DFT results

HSE06 on r²SCAN+rVV10 geometries run on wurtzite ZnO with Na on 4.17% of the cation sites and Al on 4.17% of the cation sites, stress-free, one quasi-random Zn44Na2Al2O48 cell, lowest unconstrained path found for polarization reversal in 48 formula units finished: theoretical bandgap (at the transition state) = 2.63 eV
DFT-HSE06 run on corundum (Al₂O₃), La–Cu complex (La_Al–Cuᵢ), charge +3, spin 1, about C1 symmetry, nucleus: O with 4 Al at 1.90 to 2.13 Å and 1 Cu at 1.92 Å, 1.92 Å from the atom with the most spin finished: isotropic part of the ¹⁷O hyperfine tensor = -19.6 MHz, ¹⁷O anisotropic HFCC A_aniso (A∥ = A_iso + 2A_aniso) = -15.1 MHz, net spin within the atom's Voronoi cell = 0.160 electrons, site-projected net spin of s character (PAW sphere) = 0.006 electrons, p contribution to the site's PAW-sphere spin magnetisation = 0.141 electrons